Within SevenNet-l3i5 (machine-learned potential), Zr3HfO8 (Pmm2, orthorhombic) (+1.5% uniaxial strain along [100]) is found to have an E_strain of 1.514 meV/atom and a uniaxial normal stress (compression negative) of 2.760 GPa. Re3B (Cmcm, orthorhombic) (-0.75% biaxial strain in the (001) plane) was studied in CHGNet 0.3.0 (machine-learned potential), where its E_strain equals 0.740 meV/atom and its average in-plane stress (tensile positive) equals -1.339 GPa. monoclinic NaOH (+2.25% biaxial strain in the (010) plane) was studied in CHGNet 0.3.0 (machine-learned potential) (remark: doubtful), where its E_strain equals 1.331 meV/atom and its average in-plane stress (tensile positive) equals 0.749 GPa. A sheet of TaSe2 (+2% biaxial strain in its plane) was studied in PET-OMat-S (machine-learned potential), where its E_strain equals 11.21 meV/atom and its avg. in-plane σ_2D (tension > 0) equals 2.376 N/m. Zr2CoNiIn (Cmmm, orthorhombic) (+1.5% biaxial strain in the (001) plane, other dimensions held) was studied in PET-OMat-S (machine-learned potential), where its E_strain equals 6.500 meV/atom and its average in-plane stress (tensile positive) equals 3.894 GPa. Within MACE-MPA-0 (machine-learned potential), HfZrO4 (Pmmn, orthorhombic) (+2.4% biaxial strain in the (001) plane, other dimensions held) is found to have an E_strain of 22.17 meV/atom and an average in-plane stress (tensile positive) of 12.28 GPa. Hf3ZrN2 (Amm2) (-2% biaxial strain in the (001) plane) was studied in PBE (remark: doubtful), where its E_strain equals 17.47 meV/atom. Within PET-OMat-S (machine-learned potential), Li16TaNbP8O (R3) (+0.5% biaxial strain in the (0001) plane) is found to have an E_strain of 0.201 meV/atom and an average in-plane stress (tensile positive) of 0.400 GPa. Within PBE, Zn2SiO4-II (+1.5% biaxial strain in the (001) plane, other dimensions held) is found to have an E_strain of 4.254 meV/atom and an average in-plane stress (tensile positive) of 4.141 GPa. Within Tersoff (force field), SiO2 (P1, triclinic) (+1% biaxial strain in the (001) plane) is found to have an E_strain of 1.015 meV/atom and an average in-plane stress (tensile positive) of 0.880 GPa. Within MACE-MPA-0 (machine-learned potential), PtNi3 (Cmmm, orthorhombic) (+4.5% shear strain between [010] and [100]) is found to have an E_strain of 9.910 meV/atom and a shear stress τ of 5.727 GPa. In2AsSb (R-3m, rhombohedral) (+1% biaxial strain in the (10-10) plane) was studied in PET-OMAD-S (machine-learned potential), where its E_strain equals 0.936 meV/atom and its average in-plane stress (tensile positive) equals 0.619 GPa. Within PET-OMat-S (machine-learned potential), CdZnTe2 (R3m, rhombohedral) (+2% biaxial strain in the (0001) plane, other dimensions held) is found to have an E_strain of 6.840 meV/atom and an average in-plane stress (tensile positive) of 1.591 GPa. A sheet of Bi2Te3 (+1.5% biaxial strain in its plane) was studied in r2SCAN, where its E_strain equals 3.433 meV/atom and its avg. in-plane σ_2D (tension > 0) equals 1.059 N/m. WSSe (P-3m1, trigonal) (+1.5% uniaxial strain along [11-20]) was studied in PBE+D3(BJ), where its E_strain equals 2.713 meV/atom and its uniaxial normal stress (compression negative) equals 3.088 GPa. Within PET-OMAD-S+D3(BJ) (machine-learned potential), MgZn2O3 (P3m1, trigonal) (-3% uniaxial strain along [1-100], other dimensions held) is found to have an E_strain of 6.608 meV/atom and a uniaxial normal stress (compression negative) of -6.162 GPa.